Computed values

In2GeHfO7 (space group Cm) / PBE0@PBE / calculated smallest direct gap 4.732 eV
TaSnTe4, two-dimensional crystal, +2% biaxial strain in its plane / RPBE+SOC (remark: doubtful) / density of states within about 0.2 eV of the Fermi level 0.336 states/eV per atom
rhombohedral ordered LiCa2Zn0.5Cd0.5 (space group R-3m), -3% biaxial strain in the (0001) plane / DFT-PBEsol / lattice constant a 5.171 Å / lattice constant c 26.66 Å / density 2.839 g/cm³ / mean distance to the nearest neighbour 3.157 Å / shortest distance from Ca to its first shell of neighbours 3.140 Å / longest distance from Ca to its first shell of neighbours 3.722 Å
Sc2SeTe2, two-dimensional crystal, +1% uniaxial strain in its plane, at right angles to a shortest lattice vector / optB88-vdW / hole mass (harmonic mean over directions) 0.192 m_e / energy relative to the unstrained cell 0.685 meV/atom / uniaxial stress, positive in tension 0.766 N/m
orthorhombic ordered Mg0.5Cd0.5SnSe2 (space group Cmmm) / DFT-PBE / formation energy -0.60 eV per atom
orthorhombic CuBiSeCl2 (space group Cmcm), +2.4% biaxial strain in the (001) plane / r2SCAN+D3(BJ) / energy relative to the unstrained cell 3.868 meV/atom / mean in-plane stress, positive in tension 1.226 GPa
trigonal ordered AlTe0.25Se0.25S0.5 (space group P3m1), on the lattice of Ga4TeSeS2 / PBE+D3(BJ) / shear modulus (Hill average) 20.85 GPa / Young's modulus (Hill average) 51.77 GPa / elastic constant C11 88.30 GPa / elastic constant C12 22.91 GPa / elastic constant C13 13.84 GPa
MnFePtNi (space group P4mm) / MACE-MPA-0 (machine-learned potential) (remark: not the ground state) / formation energy -0.11 eV per atom
cubic perovskite KMnF3 (space group Pm-3m), spins alternating (110) planes / rev-vdW-DF2+U / largest spin moment on one atom 4.660 μB; vs experiment: KMnF3 (perovskite, Pm-3m): ordered moment = 5 μB (for Mn)
tetragonal TiTaO4 (space group I-4m2), +1.5% uniaxial strain along [100] / DFT-PBE / lattice constant c 9.836 Å / density 6.367 g/cm³ / mean distance to the nearest neighbour 1.995 Å / shortest distance from O to its first shell of neighbours 1.978 Å / longest distance from O to its first shell of neighbours 2.121 Å / mean transverse strain -0.726 %
hexagonal NbGa2 (space group P6/mmm) / DFT-PBEsol / density of states within about 0.2 eV of the Fermi level 0.509 states/eV per atom / mean Fermi velocity 4.558 10⁵ m/s
tetragonal Hf5C2N3 (space group I4/mmm), +2.4% uniaxial strain along [001], other dimensions held / DFT-PBEsol / density of states within about 0.2 eV of the Fermi level 0.242 states/eV per atom / energy relative to the unstrained cell 11.48 meV/atom / uniaxial stress, positive in tension 12.68 GPa
orthorhombic Mo4IrPt2Ag (space group Pmm2), +1.5% biaxial strain in the (001) plane / DFT-PBEsol / density of states within about 0.2 eV of the Fermi level 0.752 states/eV per atom
LaSbO4 (space group Cmc21) / DFT (LDA) / density 6.778 g/cm³ / mean distance to the nearest neighbour 2.028 Å / lattice constant a 3.947 Å / lattice constant b 14.54 Å / lattice constant c 5.544 Å / mean distance from the Sb site to its 6 nearest neighbours 1.980 Å
Ba3ZrHf2O9 (space group P4/mmm), -0.5% biaxial strain in the (001) plane / DFT-PBEsol / electron effective mass 0.50 electron masses
trigonal ordered AlSe0.75S0.25 (space group P3m1) / PBE+D3(BJ) / volume 23.7 Å³ per atom